Calculated properties

formula & space group & case & functional & remark & result \\
\hline
rutile TiO$_2$ & P4$_2$/mnm, tetragonal & aluminum incorporated on the titanium sublattice (AlTi), charge +1, spin 1, about Cs symmetry, nucleus: Ti with 6 O at 1.84 to 2.15 Å, 2.15 Å from the atom with the most spin, mean of 2 alike & PBEsol on HSE06 geometries & - & ⁴⁷Ti Fermi contact term a$_{iso}$ 1.08 MHz; axial component of the ⁴⁷Ti hyperfine tensor, (A∥ − a$_{iso}$)/2 -0.08 MHz; C$_Q$(⁴⁷Ti) -11.3 MHz; spin density integrated over the atom's Voronoi cell -0.021 electrons \\
monoclinic HfO$_2$ & P2$_1$/c, monoclinic & titanium-vacancy pair (TiHf–VO), charge -1, spin 1/2, on the O site with 3 Hf at a mean 2.08 Å, about C1 symmetry, nucleus: Ti with 6 O at 2.04 to 2.41 Å, part of the defect and with the most spin & HSE06 hybrid DFT & transition-metal guests' couplings missed their lab check; much of the isotropic part may be the PAW potential's error; the orbital term is left out, and may be large & ⁴⁷Ti Fermi contact term a$_{iso}$ 25.8 MHz \\